Simulation summary

Formula  Space group  System  Method  Result
IrCo5Ni4  P3m1  Pd substituting for Ni (site 2 of 4), 8.33% Pd  BEEF-vdW  DOS near EF (about ±0.4 eV) 1.203 states/eV per atom; spin polarization around the Fermi energy -57.65 %; total magnetization of the cell 34.39 Bohr magnetons; maximum atom-resolved spin moment 1.839 Bohr magnetons
NbMnPd2  P4/mmm  -  LDA  DOS near EF (about ±0.4 eV) 0.605 states/eV per atom; spin polarization around the Fermi energy -63.61 %; maximum atom-resolved spin moment 2.547 Bohr magnetons
tetragonal Hf5Te4  I4/m  -  SCAN  DOS near EF (about ±0.4 eV) 0.546 states/eV per atom
cubic SnInSr2  Fm-3m  neutral In-on-Sn antisite defect (In_{Sn}), 32-atom supercell  r2SCAN  DOS near EF (about ±0.4 eV) 0.538 states/eV per atom
ZnMnAsO  P4/nmm  neutral As vacancy, 32-atom cell  HSE06  DOS near EF (about ±0.4 eV) 0.147 states/eV per atom; spin polarization around the Fermi energy 39.71 %; maximum atom-resolved spin moment 4.302 Bohr magnetons
tetragonal Pd5Mg2P2  P4/mmm  Ag atom occupying a Pd lattice site (Ag_{Pd}) (14-fold site), site fraction 1/20  HISS  DOS near EF (about ±0.4 eV) 0.172 states/eV per atom
rhombohedral Ni4Ti3  R-3  -  vdW-DF2  DOS near EF (about ±0.4 eV) 0.931 states/eV per atom
tetragonal Ag2Pd9Fe  P4/mmm  -  r2SCAN  DOS near EF (about ±0.4 eV) 0.807 states/eV per atom; spin polarization around the Fermi energy -26.94 %; maximum atom-resolved spin moment 3.607 Bohr magnetons
UNi4Al  F-43m  -  HSE06  DOS near EF (about ±0.4 eV) 0.694 states/eV per atom
trigonal Al8PbV15C8  P3m1  -  LDA  DOS near EF (about ±0.4 eV) 0.561 states/eV per atom
TiCr6P4  P-6m2  As substituting for P (6-fold site), 25% As  PBEsol  DOS near EF (about ±0.4 eV) 1.001 states/eV per atom; spin polarization around the Fermi energy 1.94 %; total magnetization of the cell 0.236 Bohr magnetons; maximum atom-resolved spin moment 0.282 Bohr magnetons
tetragonal Al3CuCo2  P4/mmm  -  SCAN+rVV10  DOS near EF (about ±0.4 eV) 0.364 states/eV per atom
MoP2  Cmc21  -  mBEEF  DOS near EF (about ±0.4 eV) 0.162 states/eV per atom
tetragonal RuNiLaGe2  I-4m2  neutral Ge-on-Ni antisite defect (Ge_{Ni}), 25-atom supercell  PBEsol  DOS near EF (about ±0.4 eV) 0.682 states/eV per atom
tetragonal Mo5VGe2  P-4m2  neutral Ge-on-Mo antisite defect (Ge_{Mo}) (next to 2 V), 32-atom supercell  LDA  DOS near EF (about ±0.4 eV) 0.569 states/eV per atom
monoclinic RuTaSi  P21/m  -  HSE06  DOS near EF (about ±0.4 eV) 0.450 states/eV per atom